clean silicon (001) 2×1 surface under an equibiaxial in-plane strain of −1.5%, reaction Ge2H6(g) → GeH3* + GeH3* (dissociative adsorption; the two halves go to facing atoms of two dimer rows) at whichever two nearby dimer atoms give the lowest path (bare Si and bare Si), 2.29 nm² cell
functional: transition-state theory on HSE06-D3(BJ)//r2SCAN+rVV10
remark: r2SCAN+rVV10 missed its lab check on barriers; a state with two lone dangling bonds may have a lower, spin-polarized form
log10 of the rate coefficient in s⁻¹ for crossing the barrier out of the adsorbed state at 800 °C: 10.0
log10 of the rate coefficient in s⁻¹ for crossing the barrier out of the adsorbed state at 1000 °C: 10.4

SiO₂(101) surface (α-cristobalite) bearing 4.9 OH/nm² as single silanols, reaction O-Hf(NEt2)3* + NH3 → O-Hf(NH2)(NEt2)2* + HNEt2 (co-reactant's ligand exchange; following O-H* + Hf(NEt2)4 → O-Hf(NEt2)3* + HNEt2; the grafted Hf is bonded to one O and one OH of the surface), 1.63 nm² cell
functional: transition-state theory on ωB97M-V//r2SCAN+rVV10
remark: r2SCAN+rVV10 missed its lab check on barriers; a higher saddle may lie on the way; a lower path may exist
log10 of the rate coefficient in s⁻¹ for crossing the barrier out of the adsorbed state at 300 °C: 2.9
log10 of the rate coefficient in s⁻¹ for crossing the barrier out of the adsorbed state at 400 °C: 4.4

otherwise H-terminated Si(110), reaction SiH4(g) → SiH3* + H* (dissociative adsorption; SiH3 goes to the Ge atom and H to the Si atom) at two bonded surface atoms (bare Si and bare Ge), 1.25 nm² cell
functional: transition-state theory on HSE06-D3(BJ)//r2SCAN+rVV10
remark: r2SCAN+rVV10 missed its lab check on barriers
log10 of the rate coefficient in s⁻¹ for crossing the barrier out of the adsorbed state at 800 °C: 9.7
log10 of the rate coefficient in s⁻¹ for crossing the barrier out of the adsorbed state at 1000 °C: 10.1